Computed values

When a neutral missing titanium atom (13-fold site) in tetragonal Ti<sub>4</sub>MnCu (P4/mmm) (24-atom supercell) is calculated with r²SCAN, the density of states within about 0.4 eV of the Fermi level is 0.954 states/eV per atom, the spin polarisation near the Fermi level is -18.56 %, the net spin moment of the cell is 13.12 μB and the largest spin moment on one atom is 3.125 μB.